DFT results

Formula, Space group, System, Method, Result
Sc2SiSe, Cmcm, -, r²SCAN, shear modulus 63 GPa; Young's modulus 154 GPa
SrGeN2, P21/c, -, r²SCAN, shear modulus 33 GPa; Young's modulus 88 GPa
wolframite-type scandium niobate, "P2/c, monoclinic", -, r²SCAN, electronic permittivity by r2SCAN 4.98
tetragonal Li3Mn5Te8, "P-4m2, tetragonal", -, r²SCAN, volume 30.7 Å³ per atom
monoclinic Cs5SnP3, "P21/c, monoclinic", -, r²SCAN, electronic permittivity by r2SCAN 6.15
monoclinic ZrNb2WO4(AsO4)4, "Pm, monoclinic", -, HSE, "complexity factor of the holes in HSE06 1.9; hole mass in HSE06, in the lightest direction 0.94 mₑ; least vertical distance from the holes' band to the next, near its edge, in HSE06 0.15 eV; assured complexity factor of the holes in HSE06 1.7; assured density-of-states mass of the holes in HSE06 3.20 mₑ"
hexagonal Ni3Ge, "P63/mmc, hexagonal", spin-orbit: if heavy, "phonons alone in r2SCAN, at 300 K", "phonon-limited resistivity at 300 K in r2SCAN, with any correction for spin-orbit coupling 13.03 μΩ cm; mean free path of electrons at 300 K in r2SCAN, with any correction for spin-orbit coupling 10.1 nm"
monoclinic Hg2GaTe3Br, "P21, monoclinic", -, r2SCAN+rVV10, volume 33.2 Å³ per atom
monoclinic Ca2LuTaN4, "P2/c, monoclinic", -, HSE, computed least direct gap 1.82 eV; density 7.81 g/cm³; energy above competing phases 13 meV/atom
Cu2CdSiTe2Se2, Fmm2, -, "AMSET without the carriers' screening of phonons (r2SCAN's bands fitted to HSE06's, with spin-orbit coupling)", share of polar phonons in the pure crystal's scattering of holes at 600 K 94 %; ratio of the best axis's peak power factor with holes at 600 K by AMSET to the worst axis's at that doping 5.3; peak power factor with holes at 600 K by AMSET along the best axis 52.3 μW/(cm K²); conductivity with 10¹⁹ holes per cm³ at 600 K by AMSET 49 S/cm; mobility with 10¹⁹ holes per cm³ at 600 K by AMSET 30 cm²/(V s)
Ag3In8Ga, C2, -, "r2SCAN, for the best-conducting or the mean polarisation", energy of the lowest plasmon for the best-conducting or the mean polarisation 10.91 eV
NaCuO2, C2/m, temperature: 300, r2SCAN+U, lattice thermal conductivity along c at 300 K by the Boltzmann equation in r2SCAN+U 7.48 W/(m K)